Simulation summary

We ran r2SCAN on Ir3NiPt2 (C2/m, #12) and found that its bulk modulus B is 314 GPa. We ran r2SCAN on Al4AuCo2 (Imm2, #44) and found that its bulk modulus B is 147 GPa. When MoTi (C2/m, #12) is calculated with r2SCAN, the bulk modulus B is 175 GPa. When AgLa2Si (Fm-3m, #225) is calculated with SG4, the bulk modulus B is 64 GPa. We ran r2SCAN on AlYZn2 (P6_3/mmc, #194) and found that its bulk modulus B is 78 GPa. We ran MACE-MPA-0 (machine-learned potential) on ordered In0.2Ga0.8P0.2Sb0.8 (I-4, #82) and found that its bulk modulus B is 49 GPa. When Ir5Ni (Amm2, #38) is calculated with MACE-MPA-0 (machine-learned potential), the bulk modulus B is 343 GPa. When CaI4Tl2 (C2/m, #12) is calculated with PET-MAD-S 1.6 (machine-learned potential), the bulk modulus B is 11 GPa.